compound; case; theory; remark; magnitude of the ⁶⁷Zn quadrupole coupling constant C_Q, averaged over 14 sites where the metal is Zn [MHz]; smallest absolute ⁶⁷Zn quadrupole coupling constant C_Q among 14 sites occupied by Zn [MHz]; largest absolute ⁶⁷Zn quadrupole coupling constant C_Q among 14 sites occupied by Zn [MHz]; standard deviation (1σ) of the magnitude of the ⁶⁷Zn quadrupolar coupling constant C_Q over 14 Zn sites [MHz]; ⁷¹Ga QCC magnitude (C_Q), avg. of 18 sites where the metal is Ga [MHz]; min abs(C_Q) of ⁷¹Ga for 18 sites with Ga as that atom [MHz]
amorphous Ga-Zn oxide (Ga:Zn = 1:1); metal atom (of those within 4 Å) whose 1s level changes most at interstitial H (charge +1); LAK on r2SCAN geometries; "such values missed their lab check; a learned potential made the glass; some sites include a lasting rearrangement of the glass"; 29.9; 12.4; 50.7; 12.2; 16.2; 4.7